Q: What does MS2 give for monoclinic Li₂PbGeS₃Se in Cm (remark: doubtful: it includes the strain energy of another functional's geometry)?
A: The formation energy per atom is -0.9 eV/atom.

Q: What does hybrid DFT (HSE06) give for trigonal ordered CdSe₀.₅Te₀.₅ in P3m1?
A: The formation energy per atom is -0.7 eV/atom.

Task: estimate the DFT (r2SCAN) result for Pd2Ni3In3 in P-62m.
Answer: formation energy per atom -0.2 eV/atom

Q: What does PBEsol+D3(BJ) give for trigonal Ba₃Hg₂Cd₂As₄ in P3̄m1 (remark: doubtful: it includes the strain energy of another functional's geometry)?
A: The formation energy per atom is -0.7 eV/atom.

Task: estimate the revTPSS result for orthorhombic HfZrCo₂Zn in Imm2 (remark: doubtful: it includes the strain energy of another functional's geometry).
Answer: formation energy per atom -0.3 eV/atom

Task: estimate the DFT (PBEsol) result for ZrWSn2Se8 in C2/m.
Answer: formation energy per atom -0.5 eV/atom

Task: estimate the DFT (r2SCAN) result for monoclinic Li₃AsSe₃S in Cm.
Answer: formation energy per atom -0.9 eV/atom

Task: estimate the r2SCAN+D3(BJ) result for tetragonal ordered YSc₀.₅In₀.₅N₂ in P4/mmm.
Answer: formation energy per atom -1.5 eV/atom

Task: estimate the DFT (PBEsol) result for cubic Y₆Al₂O in Fm3̄m.
Answer: formation energy per atom -0.9 eV/atom

Q: What does DFT (PBEsol) give for hexagonal V₄SnB₂Se in P6̄m2?
A: The formation energy per atom is -0.5 eV/atom.

Task: estimate the PET-OMAD-S (machine-learned potential) result for Hg5S2Te3 in I-4m2.
Answer: formation energy per atom -0.1 eV/atom

Task: estimate the DFT (r2SCAN) result for tetragonal Ta₂Ru₃ in I4/mmm.
Answer: formation energy per atom -0.3 eV/atom

Task: estimate the optB86b-vdW result for hexagonal LaCu₂Sn₃ in P6/mmm.
Answer: formation energy per atom -0.2 eV/atom

Task: estimate the AM05 result for SrAu5 in F-43m (remark: doubtful: it includes the strain energy of another functional's geometry).
Answer: formation energy per atom -0.4 eV/atom

Q: What does PET-MAD-S 1.6 (machine-learned potential) give for orthorhombic ordered In₀.₅Ga₀.₅As₀.₇₅Sb₀.₂₅ in Amm2?
A: The formation energy per atom is -0.3 eV/atom.

Task: estimate the WC result for orthorhombic LuNi₄Sn in Cmmm.
Answer: formation energy per atom -0.3 eV/atom

Q: What does rev-vdW-DF2 give for rhombohedral magnesium thioaluminate in R3̄m?
A: The formation energy per atom is -1.3 eV/atom.

Q: What does LAK give for tetragonal Mn₃FeRh₂ in P4/mmm (remark: doubtful: it includes the strain energy of another functional's geometry)?
A: The formation energy per atom is -0.3 eV/atom.

Task: estimate the DFT-LDA result for orthorhombic TiRh₅ in Cmmm (remark: doubtful: it includes the strain energy of another functional's geometry).
Answer: formation energy per atom -0.4 eV/atom

Task: estimate the WC result for tetragonal BaCa₂PAs in P4mm (remark: doubtful: it includes the strain energy of another functional's geometry).
Answer: formation energy per atom -1.0 eV/atom

Task: estimate the DFT-LDA result for trigonal HfV₅C₃N₃ in P3m1 (remark: doubtful: it includes the strain energy of another functional's geometry).
Answer: formation energy per atom -0.9 eV/atom

Task: estimate the DFT (r2SCAN) result for Mg7S5SeTe in R3m (remark: doubtful: it includes the strain energy of another functional's geometry).
Answer: formation energy per atom -1.5 eV/atom

Q: What does PET-OMat-S (machine-learned potential) give for rhombohedral tristrontium dibismuthide in R3̄?
A: The formation energy per atom is -0.9 eV/atom.

Task: estimate the r2SCAN-L result for tetragonal BaCa₂Mg in P4/mmm.
Answer: formation energy per atom 0.0 eV/atom

Q: What does DFT (PBEsol) give for orthorhombic GdBr₂I in Cmcm?
A: The formation energy per atom is -1.9 eV/atom.

Q: What does r2SCAN+SOC give for tetragonal ordered Mg₁.₅Zn₀.₅ScAu in P4̄m2 (remark: doubtful: it includes the strain energy of another functional's geometry)?
A: The formation energy per atom is -0.5 eV/atom.

Task: estimate the RPA@r2SCAN result for orthorhombic Ta₅W in Cmmm.
Answer: formation energy per atom 0.0 eV/atom

Task: estimate the LAK result for ZnPbSn2S2Se2 in P2/m.
Answer: formation energy per atom -0.4 eV/atom

Q: What does DFT (r2SCAN) give for trigonal InAl₅As₄Sb₂ in P3m1?
A: The formation energy per atom is -0.4 eV/atom.

Q: What does PET-OMat-S (machine-learned potential) give for tetragonal ZrGaSe in P4/nmm?
A: The formation energy per atom is -0.9 eV/atom.

Q: What does DFT (r2SCAN) give for hexagonal Zr₄AlC₂Sb in P6̄m2?
A: The formation energy per atom is -0.9 eV/atom.

Q: What does r2SCAN+rVV10 give for rhombohedral NaLi₂AlF₆ in R3̄?
A: The formation energy per atom is -3.5 eV/atom.